{"formula": "orthorhombic ZnPbAsSb", "sg": "I2_12_12_1", "xc": "HSE", "electronic density of states near the Fermi level (within about 0.4 eV) [states/eV per atom]": 0.078}
{"formula": "YAuSi", "sg": "P63mc", "xc": "HSE", "electronic density of states near the Fermi level (within about 0.4 eV) [states/eV per atom]": 0.350}
{"formula": "orthorhombic YbCuSb", "sg": "Cmc2_1", "case": "Sn substituting for Sb (Sn_Sb), 1 of 8 replaced", "xc": "BEEF-vdW", "electronic density of states near the Fermi level (within about 0.4 eV) [states/eV per atom]": 0.154}
{"formula": "tetragonal Zr4PdAu", "sg": "P4/mmm", "xc": "rMS-RPBEl", "electronic density of states near the Fermi level (within about 0.4 eV) [states/eV per atom]": 0.644}
{"formula": "orthorhombic V3Al", "sg": "Cmmm", "xc": "HISS", "electronic density of states near the Fermi level (within about 0.4 eV) [states/eV per atom]": 0.756}
{"formula": "monoclinic Co3Cu3Ni2", "sg": "P2/m", "xc": "GGA-PBEsol", "electronic density of states near the Fermi level (within about 0.4 eV) [states/eV per atom]": 1.144, "spin polarisation near the Fermi level [%]": -65.35, "largest single-site spin moment (m_max) [μB]": 1.702, "alloy formation enthalpy from the P2/m parent compounds Co3Ni5 and Co3Cu5 [meV/atom]": 33.40}
{"formula": "A15 Mo3Sn", "sg": "Pm-3n", "case": "Cr substituting for Mo, 1 in 24", "xc": "HSE", "electronic density of states near the Fermi level (within about 0.4 eV) [states/eV per atom]": 0.467}
{"formula": "monoclinic WTiSiGe3", "sg": "C2", "case": "neutral antisite Si on the Ge sublattice (Si_Ge) (next to 7 Ge, 2 Si, 2 Ti and 3 W), supercell size: 36 atoms", "xc": "r²SCAN", "electronic density of states near the Fermi level (within about 0.4 eV) [states/eV per atom]": 0.354}
{"formula": "tetragonal Hf5CuZn4", "sg": "P4/mmm", "xc": "r2SCAN+SOC", "electronic density of states near the Fermi level (within about 0.4 eV) [states/eV per atom]": 0.624}
{"formula": "PtV2S6", "case": "Sn substituting for V in a sheet, 1 in 6", "xc": "r²SCAN", "electronic density of states near the Fermi level (within about 0.4 eV) [states/eV per atom]": 0.263}
{"formula": "orthorhombic Fe5Al2Si", "sg": "Fmmm", "case": "In substituting for Si (In_Si), 1 of 4 replaced", "xc": "GGA-PBEsol", "remark": "doubtful", "electronic density of states near the Fermi level (within about 0.4 eV) [states/eV per atom]": 0.848, "total spin moment m_s of the cell [μB]": 0.019}
{"formula": "Hf6RuGa2", "sg": "P-62m", "case": "neutral Hf vacancy (14-fold site), 27-atom cell", "xc": "HSE", "electronic density of states near the Fermi level (within about 0.4 eV) [states/eV per atom]": 0.705}
{"formula": "trigonal TiPtTe4", "sg": "P-3m1", "xc": "r²SCAN", "electronic density of states near the Fermi level (within about 0.4 eV) [states/eV per atom]": 0.469}
{"formula": "hexagonal ScHfZr6", "sg": "P-6m2", "case": "neutral Zr vacancy (V_Zr) (site 2 of 2), supercell size: 24 atoms", "xc": "r²SCAN", "electronic density of states near the Fermi level (within about 0.4 eV) [states/eV per atom]": 1.009}
{"formula": "Ti3W5", "sg": "C2/m", "case": "neutral Ti-on-W antisite (next to 4 Ti and 4 W), 24-atom cell", "xc": "r2SCAN+SOC", "electronic density of states near the Fermi level (within about 0.4 eV) [states/eV per atom]": 1.014}
{"formula": "monoclinic MgYAg6", "sg": "C2/m", "case": "Pb substituting for Ag (Pb_Ag) (next to 8 Ag, 3 Mg and 1 Y), doped with 4.17% lead", "xc": "DFT-LDA", "electronic density of states near the Fermi level (within about 0.4 eV) [states/eV per atom]": 0.369}
{"formula": "BaPt2InSn", "sg": "P-1", "xc": "rMS-RPBEl", "electronic density of states near the Fermi level (within about 0.4 eV) [states/eV per atom]": 0.539}
{"formula": "tetragonal NpSi3", "sg": "P4/mmm", "case": "neutral Si vacancy (V_Si) (site 2 of 2), supercell size: 32 atoms", "xc": "r2SCAN+SOC", "electronic density of states near the Fermi level (within about 0.4 eV) [states/eV per atom]": 0.687, "largest single-site spin moment (m_max) [μB]": 2.984, "maximum magnitude of the site-projected orbital moment [μB]": 1.281}
{"formula": "hexagonal Sc10Ga3Sb3", "sg": "P-62m", "case": "neutral interstitial Sb (Sb_i), supercell size: 32 atoms", "xc": "HISS", "electronic density of states near the Fermi level (within about 0.4 eV) [states/eV per atom]": 0.527}
{"formula": "cubic Ba2ZrTaO6", "sg": "Fm-3m", "xc": "r²SCAN", "electronic density of states near the Fermi level (within about 0.4 eV) [states/eV per atom]": 0.195, "arithmetic mean of the Voigt and Reuss shear moduli [GPa]": 94.87, "E_Hill [GPa]": 241.5, "elastic tensor component C11 [GPa]": 342.2, "elastic tensor component C12 [GPa]": 94.39, "elastic tensor component C44 [GPa]": 79.26}
{"formula": "Au3Zn5Cu3", "sg": "Cm", "xc": "r²SCAN", "electronic density of states near the Fermi level (within about 0.4 eV) [states/eV per atom]": 0.251, "alloy formation enthalpy from the C2/m parent compounds Au3Cu8 and Au3Zn8 [meV/atom]": -53.91}
{"formula": "infinite-layer CaCuO2", "case": "W substituting for Ca (W_Ca), 1 of 8 replaced", "xc": "rev-vdW-DF2", "electronic density of states near the Fermi level (within about 0.4 eV) [states/eV per atom]": 0.297}
{"formula": "monoclinic Ag8Al3", "sg": "C2/m", "xc": "HSE", "electronic density of states near the Fermi level (within about 0.4 eV) [states/eV per atom]": 0.231}
{"formula": "A15 V3Co", "case": "Cu substituting for Co (Cu_Co), 1 of 8 replaced", "xc": "BEEF-vdW", "electronic density of states near the Fermi level (within about 0.4 eV) [states/eV per atom]": 1.188}